Computed values

Q: What does r²SCAN+rVV10 give for tetragonal EuBi2 [I41/amd] (remark: metallic, and in good metals electrons carry most of the heat)?
A: The Pugh's ratio B/G is 1.84, the v_l is 2.75 km s⁻¹, the S-wave velocity V_S is 1.54 km s⁻¹, the average elastic wave velocity v_m is 1.72 km s⁻¹, the Debye temperature θ_D is 162 K and the κ_min is 0.33 W m⁻¹ K⁻¹.

Q: What does r²SCAN give for Zr4C2O [C2/m] (remark: metallic, and in good metals electrons carry most of the heat)?
A: The Pugh's ratio B/G is 1.63, the v_l is 6.94 km s⁻¹, the S-wave velocity V_S is 4.03 km s⁻¹, the average elastic wave velocity v_m is 4.47 km s⁻¹, the Debye temperature θ_D is 545 K and the κ_min is 1.4 W m⁻¹ K⁻¹.

Task: estimate the r²SCAN result for tetragonal Ir2InGa2 [P4/mbm] (remark: metallic, and in good metals electrons carry most of the heat).
Answer: Pugh's ratio B/G 3.37, v_l 4.34 km s⁻¹, S-wave velocity V_S 2.00 km s⁻¹, average elastic wave velocity v_m 2.25 km s⁻¹, Debye temperature θ_D 267 K and κ_min 0.73 W m⁻¹ K⁻¹

Q: What does r²SCAN+rVV10 give for C10H10O5Pb [P-1]?
A: The Pugh's ratio B/G is 1.90, the v_l is 3.30 km s⁻¹, the S-wave velocity V_S is 1.83 km s⁻¹, the average elastic wave velocity v_m is 2.04 km s⁻¹, the Debye temperature θ_D is 286 K and the κ_min is 0.86 W m⁻¹ K⁻¹.

Task: estimate the r²SCAN result for tetragonal Sc4MgZn [P4/mmm] (remark: metallic, and in good metals electrons carry most of the heat).
Answer: Pugh's ratio B/G 1.61, v_l 5.68 km s⁻¹, S-wave velocity V_S 3.31 km s⁻¹, average elastic wave velocity v_m 3.67 km s⁻¹, Debye temperature θ_D 387 K and κ_min 0.86 W m⁻¹ K⁻¹

Q: What does r²SCAN+rVV10 give for BiMnSn2Se5 [Cmc21] (remark: metallic, and in good metals electrons carry most of the heat)?
A: The Pugh's ratio B/G is 2.40, the v_l is 2.42 km s⁻¹, the S-wave velocity V_S is 1.25 km s⁻¹, the average elastic wave velocity v_m is 1.40 km s⁻¹, the Debye temperature θ_D is 139 K and the κ_min is 0.31 W m⁻¹ K⁻¹.

Task: estimate the r²SCAN result for monoclinic Ta5NbRu4 [C2/m] (remark: metallic, and in good metals electrons carry most of the heat).
Answer: Pugh's ratio B/G 2.78, v_l 5.06 km s⁻¹, S-wave velocity V_S 2.50 km s⁻¹, average elastic wave velocity v_m 2.80 km s⁻¹, Debye temperature θ_D 331 K and κ_min 0.88 W m⁻¹ K⁻¹

Task: estimate the r²SCAN result for orthorhombic Y2CoAuAl4 [Amm2] (remark: metallic, and in good metals electrons carry most of the heat).
Answer: Pugh's ratio B/G 1.64, v_l 5.37 km s⁻¹, S-wave velocity V_S 3.11 km s⁻¹, average elastic wave velocity v_m 3.45 km s⁻¹, Debye temperature θ_D 387 K and κ_min 0.91 W m⁻¹ K⁻¹

Task: estimate the r²SCAN result for tetragonal SrAl12 [I4/mmm] (remark: metallic, and in good metals electrons carry most of the heat).
Answer: Pugh's ratio B/G 2.29, v_l 6.34 km s⁻¹, S-wave velocity V_S 3.33 km s⁻¹, average elastic wave velocity v_m 3.73 km s⁻¹, Debye temperature θ_D 423 K and κ_min 1.0 W m⁻¹ K⁻¹

Task: estimate the r²SCAN result for monoclinic La3Cu2Al4 [C2/m] (remark: metallic, and in good metals electrons carry most of the heat).
Answer: Pugh's ratio B/G 2.43, v_l 4.22 km s⁻¹, S-wave velocity V_S 2.18 km s⁻¹, average elastic wave velocity v_m 2.44 km s⁻¹, Debye temperature θ_D 255 K and κ_min 0.59 W m⁻¹ K⁻¹

Q: What does r²SCAN give for orthorhombic PtP2O6 [Pmna]?
A: The Pugh's ratio B/G is 1.75, the v_l is 3.73 km s⁻¹, the S-wave velocity V_S is 2.12 km s⁻¹, the average elastic wave velocity v_m is 2.36 km s⁻¹, the Debye temperature θ_D is 294 K and the κ_min is 0.78 W m⁻¹ K⁻¹.

Q: What does r²SCAN give for Sr2IrCuIn4 [Amm2] (remark: metallic, and in good metals electrons carry most of the heat)?
A: The Pugh's ratio B/G is 1.83, the v_l is 3.48 km s⁻¹, the S-wave velocity V_S is 1.96 km s⁻¹, the average elastic wave velocity v_m is 2.18 km s⁻¹, the Debye temperature θ_D is 224 K and the κ_min is 0.49 W m⁻¹ K⁻¹.

Task: estimate the r²SCAN+U+rVV10 result for monoclinic Mn4SiO4(TeO3)Br2 [P21/m].
Answer: Pugh's ratio B/G 3.22, v_l 4.48 km s⁻¹, S-wave velocity V_S 2.10 km s⁻¹, average elastic wave velocity v_m 2.36 km s⁻¹, Debye temperature θ_D 284 K and κ_min 0.79 W m⁻¹ K⁻¹

Q: What does r²SCAN+rVV10 give for MgAl2Te4 [I-4]?
A: The Pugh's ratio B/G is 1.86, the v_l is 3.55 km s⁻¹, the S-wave velocity V_S is 1.99 km s⁻¹, the average elastic wave velocity v_m is 2.21 km s⁻¹, the Debye temperature θ_D is 207 K and the κ_min is 0.41 W m⁻¹ K⁻¹.

Q: What does r²SCAN give for monoclinic Cu2Ge(PO4)2(OH)2·4H2O [P21/c]?
A: The Pugh's ratio B/G is 1.32, the v_l is 4.92 km s⁻¹, the S-wave velocity V_S is 3.02 km s⁻¹, the average elastic wave velocity v_m is 3.33 km s⁻¹, the Debye temperature θ_D is 474 K and the κ_min is 1.4 W m⁻¹ K⁻¹.

Task: estimate the r²SCAN result for Co3CuGa4 [P4/mmm] (remark: metallic, and in good metals electrons carry most of the heat).
Answer: Pugh's ratio B/G 2.30, v_l 5.40 km s⁻¹, S-wave velocity V_S 2.83 km s⁻¹, average elastic wave velocity v_m 3.17 km s⁻¹, Debye temperature θ_D 412 K and κ_min 1.2 W m⁻¹ K⁻¹